First-principles data

dissociation of adsorbed cyclo[C(CHCH)CHCHCHCH] into cyclo[C(CHC)CHCHCHCH]* and H* on Ni(111) by optB88-vdW//rev-vdW-DF2 (remark: not checked against measurements) -> energy of reaction with all species adsorbed separately -0.01 eV
benzotriazole adsorbed on bare Co(0001), intact molecule, surface coverage 1.19 nm^-2 by vdW-DF2 -> shortest adsorbate–surface N–Co distance 1.98 Å
cleavage of fluorine from surface-bound SiHF2, with SiHF and F both staying adsorbed, on C54-TiSi2(111) terminated by silicon by harmonic transition-state theory on rev-vdW-DF2 (remark: this method missed its lab check on barriers) -> lg(k_fwd/s⁻¹) at 200 °C 8.7, lg(k_fwd/s⁻¹) at 300 °C 9.4, lg(k_fwd/s⁻¹) at 400 °C 9.8, log10 of the reverse rate constant in s⁻¹ at 300 °C, per site at unit coverages 10.8
TiN(111) ending in a complete oxygen layer at the would-be nitrogen sites, with every third O atom bonded to H, reaction O-H* + MoCl5 → O-MoCl4* + HCl at a full inhibitor layer of trimethoxy(propyl)silane (bound by Si(nPr)(OMe)3 + H* → SiC5H13O2* + CH4O; 1.8 per nm²), 1.62 nm² slab cell, gas phase at 10 Pa by transition-state theory on optB88-vdW//r2SCAN+rVV10 (remark: not checked against measurements; each molecule is taken to wait as the bound ion; with estimated vibrations) -> E_A (Arrhenius) for volatile product desorption at 400 °C 0.30 eV, common logarithm of k_des in s⁻¹ for the volatile product at 400 °C 12.4
pristine Mo(110), N atom (bonded to 3 C, and to Mo of the surface) of intact adsorbed NEt3, adsorbate coverage of 0.89 per nm² by r2SCAN ΔSCF on r2SCAN+rVV10 geometries (remark: its lab check passed, but had no case like this) -> N 1s binding energy (referenced to the Fermi level, calibrated to one measured line) 400.12 eV
gaseous GeOI2, name: diiodooxogermanium by r2SCAN-D4//ωB97X-D3(BJ) (remark: not checked against measurements) -> ionization energy (adiabatic) 9.41 eV, adiabatic electron affinity (EA_a) 2.81 eV
O_i in a-InGaZnO4 (quench rate 270 K/ps), at a site where it rests at charge 0 as a peroxide ion, with O bonded to Zn at 1.91 Å, Ga at 2.05 Å, and O bonded to Ga at 1.98 Å, Zn at 1.99 Å, Fermi level at the conduction band minimum, against ½O2 by DD-PBE0 (remark: a learned potential made the glass; not checked against measurements, and a related check on crystals missed; one site in one model) -> formation energy in charge state 0 0.91 eV, formation energy in charge state -2 -2.16 eV
the aqueous cleavage of the Si-N bond of Si(NH2)2F-NHSiH3 (a cluster model of silicon nitride) by two HF, 3 further explicit waters, etchant at 1 mol/L, its parts already together, associative path by ωB97M-V/SMD//B3LYP-D4 (remark: this method missed its lab check; probably overstates the barrier, as another protonated group would leave first; ωB97M-V's Si-N barriers are far below those from measured etch rates) -> largest free energy barrier at 25 °C measured from the reactants or any preceding minimum 52.7 kJ/mol, log10 of the Eyring rate constant per bond (s⁻¹) at 25 °C and 1 M preassociated etchant 3.6
non-crystalline In-Ga oxide of metal composition In:Ga = 1:1, Ga atom (bonded to 4 O; to 5 O without the defect; 2.25 Å from the defect) at an O vacancy (charge 0; the missing O was bonded to 2 In and 1 Ga; nearest metals In at 1.6 Å, In at 1.8 Å, Ga at 2.2 Å, Ga at 3.6 Å and Ga at 3.7 Å) by LAK on r2SCAN geometries (remark: such values missed their lab check; a learned potential made the glass) -> C_Q(⁷¹Ga) -16.1 MHz
wz-GaN with a cation-site B concentration of 8.33%, film orientation (0001), biaxial strain +2%, one Ga44B4N48 SQS, switching path: uniform, via layered hexagonal by PBEsol (remark: not checked against measurements) -> transition-state energy for polarization switching, relative to the initial polar state 403.1 meV per formula unit, relative energy of the reversed state (initial state = 0, dopants not redistributed) 0.0 meV per formula unit
gaseous SnCl2(NEtMe)⁺, singlet, cation of: dichloro(ethylmethylamido)tin by ωB97X-D3(BJ) (remark: the ion is at best metastable) -> Hirshfeld charge on Sn 0.81 e, least positive Hirshfeld partial charge among the chlorine atoms -0.03 e, most positive Hirshfeld charge on a single Cl atom -0.01 e, NMeEt ligand charge (Hirshfeld) 0.23 e
F substituting for O in a stack of amorphous ZrO2 sandwiched between TiN(001) electrodes, with 5.2 nm⁻² of excess O, 1.9 Å from the outermost electrode layer at interface 1, site with 1 Ti + 2 Zr nearest neighbours, areal density 8.6×10¹³ cm⁻² by HSE06 (remark: one site in one model) -> Bader electron transfer from the defect to the electrode 0.36, net Bader charge of the F atom -0.81 e
interstitial H near the interface of HfO2/SiO2 on Si(110), 2.7 Å into the amorphous SiO2 from interface 4, the lower (110) face of Si against SiO2, bonded to 1 O at charge +1, bonded to 1 H at charge -1, Fermi level at the VBM of Si, against H2 molecules by r²SCAN (remark: one site in one model; the defect moves or rebonds away from this site; not checked against measurements) -> defect formation energy in charge state 0 1.06 eV, defect formation energy in charge state -1 1.64 eV
gas-phase dissociation ZnH(vinyl) → Zn(vinyl) + H by ωB97M-V//ωB97X-D3(BJ) (remark: not checked against measurements) -> energy required to break the bond at T = 0 K 3.44 eV
Ti5 cluster adsorbed on clean TaC(100), lowest-energy isomer identified, without surface reaction by PBEsol (remark: the same calculation in r2SCAN+rVV10 missed its lab check) -> E_b/n relative to isolated adatoms (positive = attractive) 0.99 eV, energy required to detach a single atom from the cluster onto the bare surface as an isolated adatom 0.85 eV, energy per metal atom referenced to the bulk phase of the metal 0.50 eV, E_b/n relative to isolated gas-phase atoms (positive = bound) 5.32 eV, energy required to break up into separate 3- and 2-atom clusters on the surface 1.72 eV
gas-phase dissociative electron attachment e⁻ + PHEt → PH + C2H5⁻ by CCSD(T)//ωB97X-D3(BJ) (remark: not checked against measurements) -> 0 K thermochemical threshold energy 2.93 eV
diamond cubic Si (Fd-3m), vacancy of Si, in its lowest form at each charge by DD-r2SCAN -> isotropic elastic dipole in charge state +2 with the Fermi level at the VBM (positive for lattice expansion) -2.3 eV
P63mc 4H-SiC with 0.781% substitution of C by P (3.8×10²⁰ cm⁻³), dopants: neutral and periodic, site: quasi-cubic, neighbors: 4 Si, lattice: undoped r2SCAN, site symmetry: 3m, SOC: off by r²SCAN (remark: not checked against measurements) -> theoretical bandgap of the undoped material 2.605 eV
the reaction CHCCHCC* → CCHCC* + CH* on Ru(0001) by rev-vdW-DF2 (remark: this method missed its lab check) -> energy barrier for the surface reaction from the adsorbed initial state 1.22 eV
gas-phase ion-pair formation e⁻ + GeMe3(O2CH) → GeMe2(O2CH)⁺ + CH3⁻ + e⁻ by r2SCAN-D4//ωB97X-D3(BJ) (remark: not checked against measurements) -> 0 K thermochemical threshold energy 9.46 eV
rock-salt ZrN (Fm-3m), O migration by the vacancy mechanism, path: the lowest for long-range travel, on N's site, paired with a vacancy of N by r²SCAN (remark: a rival form or path lies close; not checked against measurements) -> lowest principal value of the migration dipole tensor, P_saddle − ⟨P_ground⟩ with the ground state averaged over its orientations (positive when it dilates the lattice) 3.7 eV, middle principal value of the elastic dipole difference between the transition state and the orientational average of the ground state, positive for expansion 11.2 eV, ΔP_max, largest principal elastic dipole of the transition state after subtracting the orientation-averaged ground-state dipole (positive for dilatation of the crystal) 21.1 eV
GeCl(OH)3 → GeCl(OH)2 + OH (gas phase) by ωB97M-V//ωB97X-D3(BJ) (remark: not checked against measurements) -> energy required to break the bond at T = 0 K 4.30 eV
*SiF3CH3 → *SiF2CH3 + *F on t-MoSi2(112) (tetragonal phase, Si-terminated) by RPBE//rev-vdW-DF2 (remark: the reactant is unbound in this method, so this means little) -> energy barrier for the surface reaction from the adsorbed initial state 1.32 eV
bare, unpassivated NiSi(010) (space group No. 62, Pnma setting, b shortest), surface Si atom (bonded to 4 Ni and Si, and to Cl of the adsorbate; 0.1 Å above the adsorbate-free surface's top heavy atom; one of 2 alike) beside reacted SOCl2 (split into OS (on Ni and Si) and 2 × Cl (on Si)), adsorbate coverage of 0.89 per nm² by r2SCAN ΔSCF on r2SCAN+rVV10 geometries (remark: its lab check passed, but had no case like this; the thin slab distorts; the surface is metastable, as it has a lower form; other products may be lower) -> Si 2p3/2 binding energy (referenced to the Fermi level, calibrated to one measured line) 99.79 eV, Si 2p3/2 BE shift from the substrate signal 0.22 eV, initial-state contribution to the Si 2p3/2 core-level shift relative to the substrate peak 0.13 eV, final-state relaxation term in BE(Si 2p3/2) − BE(substrate Si 2p3/2) 0.09 eV